compound; symmetry; case; theory; remark; result
SiH₄(ads) → SiH₃(ads) + H(ads) on NiSi₂(111) (Si termination, Ni precoverage 15.6 nm⁻²); -; simulation cell of 1.15 nm² in the surface plane; optB88-vdW//rev-vdW-DF2; not checked against measurements; reaction energy at infinite separation of the adsorbed species -0.13 eV
the reaction W(CH3)6(g) + 3 CH3CH2OH(g) → W(s) + 3 CH3CHO(g) + 6 CH4(g); -; -; ωB97M(2) with measured sublimation enthalpies; the same calculation in ωB97M-V missed its lab check; enthalpy change of the reaction at 298 K -4.92 eV
low-cristobalite SiO₂(101) carrying 4.9 single (Q³) SiOH groups per 100 Å²; -; "reaction Ge-O-H* + InMe3 → Ge-O-InMe2* + CH4 (next cycle's ligand exchange; following O-H* + GeCl4 → O-GeCl3* + HCl and then O-GeCl3* + H2O → O-GeCl2(OH)* + HCl and then O-GeCl2(OH)* + H2O → O-GeCl(OH)2* + HCl and then O-GeCl(OH)2* + H2O → O-Ge(OH)3* + HCl; the grafted Ge is bonded to one O of the surface), periodic cell with a 1.63 nm² cross section"; transition-state theory on rev-vdW-DF2//r²SCAN+rVV10; r2SCAN+rVV10 missed its lab check on barriers; "base-10 logarithm of the forward reaction rate constant (s⁻¹) from the adsorbed complex at 300 °C 8.2; base-10 logarithm of the forward reaction rate constant (s⁻¹) from the adsorbed complex at 400 °C 8.9"
amorphous Ga-Zn mixed oxide with a molar Ga-to-Zn ratio of 2:1; -; "O atom (bonded to 2 Ga and 1 Zn; 3.17 Å from the defect) at an O vacancy (charge 0; the missing O was bonded to 2 Ga and 1 Zn; nearest metals Zn at 1.5 Å, Ga at 1.6 Å, Ga at 1.8 Å, Ga at 3.1 Å and Ga at 3.3 Å)"; HSE06 on r²SCAN geometries; "such values missed their lab check; a learned potential made the glass"; electric quadrupole coupling constant C_Q of the O-17 nucleus 5.45 MHz
bare AlN(10-10) surface; -; "Al atom (in C4H10AlO; bonded to O and C, and to 2 N of the surface) of reacted AlMe2(OiPr) (split into C4H10AlO (on Al and N) and CH3 (on Al)), adsorbed at a surface density of 0.59 × 10¹⁴ per cm²"; PBEsol ΔSCF on r²SCAN+rVV10 geometries; "its lab check passed, but had no case like this; other products may be lower"; Al 2p3/2 BE shift from the substrate signal 1.35 eV
decomposition of *CCHCHC to *CHCHC and *C on O-modified Ru(0001) (O adatom coverage 9.8 nm⁻²); -; simulation cell of 1.02 nm² in the surface plane; r²SCAN+rVV10//rev-vdW-DF2; "the same calculation in rev-vdW-DF2 missed its lab check on clean surfaces' barriers; the barrier may be too high, as the path starts above the reactants' lowest state"; "forward activation barrier from the adsorbed reactant 2.15 eV; transition-state energy relative to the separately adsorbed products 0.98 eV; transition-state energy relative to that on the clean surface, both referenced to the gas phase 2.49 eV"
a-In–Ga–Zn–O with cation ratio In:Ga:Zn = 10:1:1; -; "O atom (bonded to 3 In; 3.71 Å from the defect) at interstitial H (charge -1; as a hydroxyl; nearest metals In at 2.3 Å, Zn at 2.4 Å, In at 2.5 Å, In at 2.7 Å and In at 2.9 Å)"; LAK on r²SCAN geometries; "such values missed their lab check; a learned potential made the glass; it may ionize in a larger cell; metals trap two of the electrons, and in HSE06 such forms are almost never as stable as charge +1; includes a lasting rearrangement of the glass"; electric quadrupole coupling constant C_Q of the O-17 nucleus 4.27 MHz
diamond-cubic Ge; Fd-3m; C on Ge's site next to N on Ge's site, at the measured lattice, charge -2, spin 1/2, about C1 symmetry, nucleus: Ge with 4 Ge at 2.45 to 2.53 Å, 2.53 Å from the atom with the most spin; DFT-HSE06; "probably depends on the cell's size; rough, as it's sensitive to the k-mesh; the isotropic part lacks core polarization"; "a_iso(⁷³Ge) -23.7 MHz; ⁷³Ge anisotropic hf coupling A_aniso (A∥ = A_iso + 2A_aniso) -3.43 MHz"
polar orthorhombic Hf₀.₅Zr₀.₅O₂ (Pca2₁) with N on 3.12% of anion sites, charge-compensated by vacancies on 1.56% of O sites; -; film orientation (111), +2% biaxial strain, single quasi-random Hf₁₆Zr₁₆O₆₁N₂ supercell, lowest unconstrained path located for switching 32 formula units; HSE06 on r²SCAN+rVV10 geometries; not checked against measurements; activation barrier for ferroelectric switching 28.3 meV per formula unit
sapphire (aluminum(III) oxide); -; C_Al–Hᵢ, ground-state structure at each charge state q; DD-r²SCAN; "depends on the cell's size; not checked against measurements"; "lowest principal value of the defect elastic dipole, q = +2, Fermi energy at the valence-band maximum (expansion positive) -2.7 eV; elastic dipole P_mid (intermediate eigenvalue, positive for outward expansion of the crystal), charge +2, E_F = VBM 0.8 eV; highest elastic dipole principal value for the defect with charge +2, Fermi level at the top of the valence band (expansion positive) 34.1 eV"
monoclinic zirconium(IV) oxide; P2₁/c, no. 14; C_O–Ga_Zr, charge +2, spin 1/2, on the O site with 3 Zr at a mean 2.09 Å, about C1 symmetry, nucleus: Zr with 7 O at 2.05 to 2.28 Å, 3.11 Å from the atom with the most spin; DFT-HSE06; -; "quadrupole interaction constant eQV_zz/h for zirconium-91 -21.1 MHz; η_Q 0.51; Voronoi spin population of the atom 0.006 electrons; s contribution to the site's PAW-sphere spin magnetisation 0.002 electrons; spin-up minus spin-down p occupation in the atom's PAW sphere 0.001 electrons; atomic d spin population ρ_d (PAW sphere) 0.005 electrons"
adsorbed CH₂C(CH)NCCHN on Co/Si-terminated CoSi₂(110); -; -; r²SCAN+rVV10//rev-vdW-DF2; the same calculation in rev-vdW-DF2 missed its lab check; energy of formation from CH₄(g), NH₃(g) and H₂(g) 6.90 eV
initially clean m-WO₃(001) with an adsorbed HF density of 5.5 × 10¹⁴ cm⁻²; -; lateral cell area of 1.08 nm²; HSE06//r²SCAN+rVV10; -; "highest occupied energy level in the top half of the slab with respect to vacuum -9.11 eV; lowest unoccupied state in the upper half of the slab, referenced to the vacuum level -5.99 eV"
short-circuited Mo(110)/Hf₀.₅Zr₀.₅O₂(001)/Mo(110) capacitor with a polar Pca2_1 film; -; 8 cation layers thick, ordered alloy, bcc Mo strained to match the film, abrupt single-domain model, polarization referenced to cubic fluorite, top interface with all outermost cations replaced by Sc and 1/2 O removed per outermost cation, polarization pointing toward that interface; PBEsol on r²SCAN+rVV10 geometries; "not checked against measurements; the film became distorted at an interface"; out-of-plane electric field in the film (negative when opposite to the polarization) -3.5 MV/cm
the gas-phase addition MoO2Cl2 + SiH3N(CH3)2 → MoO(N(CH3)2)(SiH3O)Cl2; -; -; transition-state theory with Eckart tunneling on PW6B95-D3(BJ)//ωB97X-D3(BJ); "not checked against measurements; may be far slower at low pressure"; "decadic logarithm of the reaction rate constant in cm³ per molecule per second at 100 °C in the high-pressure limit -18.1; decadic logarithm of the reaction rate constant in cm³ per molecule per second at 200 °C in the high-pressure limit -17.8; decadic logarithm of the reaction rate constant in cm³ per molecule per second at 300 °C in the high-pressure limit -17.5; decadic logarithm of the reaction rate constant in cm³ per molecule per second at 400 °C in the high-pressure limit -17.3"
molybdenum; Im-3m, no. 229; ordered alloy with Li substituting for 1 of 16 Mo atoms, Mo₁₅Li cell in Pm-3m, no net charge, uniaxial-stress tension in [100], other stress components zero; DFT-r2SCAN; -; "relative change in volume ΔV/V_0 under 13.9% tensile strain 5.4 %; relative change in volume ΔV/V_0 under 15% tensile strain 5.5 %; relative change in volume ΔV/V_0 under 16.2% tensile strain 5.6 %; relative change in volume ΔV/V_0 under 17.5% tensile strain 5.4 %"
Ga vacancy near the interface of coherently strained Al₀.₅Ga₀.₅N on GaN(0001); -; 4.2 Å inside GaN from its N-polar (000-1) interface with Al₀.₅Ga₀.₅N (interface 2), bonded to 4 N; HISS; "one site in one model; a metastable level in HSE06; a broken-symmetry spin state; the same calculation in HSE06 missed its lab check"; ε(+1/0) − E_VBM, GaN 1.25 eV
an O vacancy near the interface of SiO2 on the polar faces of GaN; -; 1.1 Å into the amorphous SiO2 from interface 2, the N face, (000-1), of GaN against SiO2, total charge 0, reaction: Si-Si + H2O → Si-OH + H-Si; r²SCAN+rVV10; "one path at one site in one model; an end point may not be fully relaxed; the path dips below its end; not checked against measurements"; relative energy of the final state (zero: separated neutral site and H₂O gas molecule) -0.15 eV
amorphous In-Ga mixed oxide with a molar In-to-Ga ratio of 1:1; -; "O atom (bonded to 2 In and 1 Ga; 3.88 Å from the defect) at interstitial H (charge +1; as a hydroxyl; nearest metals In at 2.5 Å, Ga at 2.7 Å, In at 2.7 Å, In at 2.8 Å and Ga at 2.9 Å)"; DFT-r2SCAN; "such values missed their lab check; a learned potential made the glass"; "electric quadrupole coupling constant C_Q of the O-17 nucleus 4.40 MHz; asymmetry parameter η of the electric field gradient tensor 0.63"
gas-phase dissociative ionization e⁻ + Mo(NMe2)4 → Mo(NMe2)3 + NMe2⁺ (rearranged) + 2 e⁻; -; -; PBE0-D3(BJ)//ωB97X-D3(BJ); not checked against measurements; minimum energy thermochemically required for the reaction at 0 K 8.66 eV
zincblende zinc monosulfide; -; migration of the Li_Zn–V_Zn pair, path: the lowest for long-range travel, charge -3; DFT-HSE06; "the pair may not be bound; not checked against measurements"; "ΔP_min, lowest principal value of the transition-state elastic dipole tensor less the orientational average of the ground-state one (P > 0 for expansion) -3.7 eV; second-largest eigenvalue of the migration dipole tensor P_sad − ⟨P_gs⟩, ground state averaged over its orientations, positive sign for dilation -0.9 eV; largest principal value of the saddle-point elastic dipole tensor relative to the orientationally averaged ground-state dipole tensor (positive for lattice expansion) 2.7 eV"
amorphous In-Ga-Zn oxide (In:Ga:Zn = 2:1:2); -; Zn atom (bonded to 4 O at 1.94 to 2.05 Å) (the higher in coupling of 2 such), defect-free, quenched sample 5; r²SCAN with semicore states; "such values missed their lab check; a learned potential made the glass"; electric quadrupole interaction constant C_Q(⁶⁷Zn) 26.2 MHz
ZrO₂ in the tetragonal P42/nmc structure with Nd replacing 6.25% of the cations, charge-balanced by vacancies on 1.56% of the O sites; -; lattice-matched to the polar phase's (001) plane under -2% biaxial strain, own minimum-energy orientation, cation disorder from a single Zr₃₀Nd₂O₆₃ SQS; r²SCAN+rVV10; "not checked against measurements; 4f levels left out"; calculated bandgap energy (counting any defect levels) 4.42 eV
zincite (zinc monoxide); -; Rh_Zn, charge +2, spin 1/2, about Cs symmetry, nucleus: O with 1 Rh at 1.89 Å and 3 Zn at 2.06 to 2.11 Å, 1.89 Å from the atom with the most spin; r²SCAN on HSE06 geometries; -; "¹⁷O quadrupolar coupling constant C_Q -7.62 MHz; Voronoi spin population of the atom 0.087 electrons"
a-In–Ga–Zn–O with cation ratio In:Ga:Zn = 1:3:2; -; "O atom (bonded to 2 In and 1 Ga; 2.74 Å from the defect) at an O vacancy holding one H (charge +1; as H on metal; the missing O was bonded to 2 In and 1 Ga; nearest metals In at 1.9 Å, In at 2.1 Å, Ga at 2.8 Å, Zn at 3.3 Å and Ga at 3.4 Å)"; HSE06 on r²SCAN geometries; "such values missed their lab check; a learned potential made the glass"; electric quadrupole coupling constant C_Q of the O-17 nucleus 3.10 MHz
dissociation of adsorbed CH₃CH₂OH into adsorbed CH₃CHOH and H on CH₂CHCH₂-precovered Ir(111) (2.9 CH₂CHCH₂ per nm²); -; simulation cell of 1.03 nm² in the surface plane; harmonic transition-state theory on r²SCAN+rVV10//rev-vdW-DF2; "the same calculation in rev-vdW-DF2 missed its lab check on clean surfaces' barriers; any barrier to entering the layer is left out"; log10 γ (reaction probability per gas-phase collision with the surface, no blocking by the layer, 300 °C) -4.7
gaseous Ti(NEt2)4⁺; -; doublet, cation of: tetrakis(diethylamido)titanium; ωB97X-D3(BJ); -; "Hirshfeld atomic charge of Ti 0.49 e; least positive Hirshfeld charge on one diethylamido ligand 0.02 e; most positive Hirshfeld charge on one diethylamido ligand 0.39 e; Hirshfeld spin on Ti -0.01; lowest Hirshfeld spin population on one diethylamido ligand 0.00; highest Hirshfeld spin population on one diethylamido ligand 0.93"
SiH2(NEt2)2 adsorbed on chlorinated rutile TiO2(110), with 2.6 terminal Cl and 2.6 bridging Cl per nm²; -; coverage 0.44 per nm², intact; r²SCAN+rVV10; "the gap nearly closes, so it's sensitive to the cell and method; at best metastable, as a reacted form is lower in r2SCAN+rVV10"; "minimum H-Ti distance between adsorbate H and surface Ti 2.23 angstrom; maximum change in Si–H bond length upon adsorption 0.031 angstrom; maximum change in C–N bond length upon adsorption 0.010 angstrom"
an intermediate of the gas-phase ligand exchange IrCl(CO)3 + SiH2Cl2 → IrH(CO)3 + SiHCl3; -; singlet, whose only reacting bonds are the old Ir-Cl and the new Ir-H; PBE0-D3(BJ)//ωB97X-D3(BJ); not checked against measurements; relative enthalpy ΔH at 298 K (isolated reactants taken as zero) -65.7 kJ mol⁻¹
gas-phase ligand exchange MoHCp(CO)3 + AlCl3 → MoCpCl(CO)3 + AlHCl2; -; -; transition-state theory with Eckart tunneling on r²SCAN-D4//ωB97X-D3(BJ); not checked against measurements; "decadic logarithm of the reaction rate constant in cm³ per molecule per second at 100 °C in the high-pressure limit -25.9; decadic logarithm of the reaction rate constant in cm³ per molecule per second at 200 °C in the high-pressure limit -23.3; decadic logarithm of the reaction rate constant in cm³ per molecule per second at 300 °C in the high-pressure limit -21.8; decadic logarithm of the reaction rate constant in cm³ per molecule per second at 400 °C in the high-pressure limit -20.7"
AlSb; F-43m; Pt on Al's site; DD-RSH-CAM; "spin-orbit coupling matters here, and is left out; less sure for a partly filled d or f shell"; "transition level ε(+/0) measured from the VBM 0.31 eV; transition level ε(+/0) measured down from the CBM 1.48 eV; transition level ε(0/−) measured from the VBM 0.69 eV; transition level ε(0/−) measured down from the CBM 1.10 eV; transition level ε(−/2−) measured from the VBM 1.25 eV; transition level ε(−/2−) measured down from the CBM 0.54 eV"
adjacent Fe-on-W and O-on-Se substitution pair in suspended monolayer 2H-WSe₂; -; -; rev-vdW-DF2; not checked against measurements; complex binding energy (neutral pair from neutral constituents, energy cost of separating the pair) -0.17 eV